Calculated properties

r2SCAN meta-GGA run on Nb [Im-3m], Ga_Nb at the unstable stacking fault along the 1/2[1-11] slip path on (110) (remark: not checked against measurements) finished: ΔE_seg (site adjacent to the fault plane, nearest position, negative = segregation favored) = -0.044 eV, change in fault energy per 1% of sites, estimated for a dilute random solid solution = 3.6 mJ/m²
RPBE on rescaled rev-vdW-DF2 geometries run on B substituting for one Si atom at a depth of 1.5 Å in Si-terminated CoSi2(111) (remark: the same calculation in rev-vdW-DF2 missed its lab check on pure metals; the thin clean slab is slightly more stable with its upper planes slid; reference state: a whole plane shifted sideways, so it may depend on the slab's size) finished: segregation energy E_seg with respect to the same type of site at a depth of 6.1 Å (negative if this site is favoured) = -0.05 eV
r2SCAN meta-GGA run on Al1 Ru1 [Pm-3m], hafnium replacing aluminum at the fault corresponding to the peak of the [001](110) GSFE curve (remark: not checked against measurements; the reference site may not be converged; this method probably overstates the magnetism; the straight path's top, though a path that relaxes sideways is lower) finished: ΔE_seg (site adjacent to the fault plane, nearest position, negative = segregation favored) = 0.402 eV, ΔE_seg (most favorable site near the fault, negative = segregation favored) = -0.020 eV
PBEsol on rescaled r2SCAN geometries (VASP) run on SiC [P63mc], Sb on Si's site at the single Shockley stacking fault (3,1) on (0001), 4H polytype, Zhdanov numbers counted towards the Si face, charge +1 (remark: not checked against measurements; uncertain by about 0.005 eV from the potential step across the fault) finished: segregation energy (on the site nearest the fault plane, negative if bound, from the bulk's hexagonal site, from the side of the polar fault on which the guest's energy is lower) = 0.054 eV, segregation energy (on the lowest site near the fault, negative if bound, from the bulk's hexagonal site, from the side of the polar fault on which the guest's energy is lower) = 0.025 eV
RPBE on rescaled rev-vdW-DF2 geometries run on Hf substituting for one Ir atom at a depth of 0.6 Å in Si-terminated IrSi(011), off-site relaxation of Hf, indices for a cell with b < a < c (remark: the same calculation in rev-vdW-DF2 missed its lab check on pure metals; reference state: a whole plane shifted sideways, so it may depend on the slab's size) finished: segregation energy E_seg with respect to the same type of site at a depth of 3.5 Å (negative if this site is favoured) = 0.24 eV
r2SCAN meta-GGA run on Se1 Zn1 [F-43m], Cd_Zn at the ISF on the (111) plane, defect charge of 0 (remark: not checked against measurements) finished: ΔE_seg (site adjacent to the fault plane, nearest position, negative = segregation favored) = -0.022 eV, change in fault energy per 1% of sites, estimated for a dilute random solid solution = -0.3 mJ/m²
PBEsol on r2SCAN geometries run on Ru [P63/mmc], Nb replacing Ru at the I1 fault, (0001) plane, (remark: not checked against measurements) finished: ΔE_seg (site adjacent to the fault plane, nearest position, negative = segregation favored) = -0.169 eV
RPBE on r2SCAN geometries run on Hf [P63/mmc], single Hf vacancy at the (0001) deformation fault (I2) (remark: not checked against measurements; the reference site may not be converged) finished: ΔE_seg (site adjacent to the fault plane, nearest position, negative = segregation favored) = -0.008 eV, ΔE_seg (most favorable site near the fault, negative = segregation favored) = -0.015 eV
PBEsol on r2SCAN geometries run on Ag [Fm-3m], vanadium on a silver site at a coherent twin boundary (CTB) on (111) (remark: not checked against measurements) finished: ΔE_seg (site adjacent to the fault plane, nearest position, negative = segregation favored) = 0.028 eV, ΔE_seg (most favorable site near the fault, negative = segregation favored) = 0.011 eV
PBEsol on r2SCAN geometries run on Al1 N1 [P63mc], Sc replacing Al at the I1 fault, (0001) plane,, defect charge of 0 (remark: not checked against measurements) finished: ΔE_seg (site adjacent to the fault plane, nearest position, negative = segregation favored) = -0.032 eV
RPBE on r2SCAN geometries run on Cu [Fm-3m], silicon on a copper site at a coherent twin boundary (CTB) on (111) (remark: not checked against measurements) finished: ΔE_seg (site adjacent to the fault plane, nearest position, negative = segregation favored) = -0.056 eV
rev-vdW-DF2 run on Cl substituting for one Ti atom 2.8 Å beneath the Si/Ti-terminated (131) surface of C54 TiSi2, c > b > a cell setting, Cl does not stay on the site when relaxed (remark: this method missed its lab check on pure metals; metastable, as a structure with a displaced host atom lies over 1 eV lower; reference state: a host atom moved far off its site; reference state: metastable, as a structure with a displaced host atom lies lower) finished: segregation energy E_seg with respect to the same type of site at a depth of 4.6 Å (negative if this site is favoured) = -0.30 eV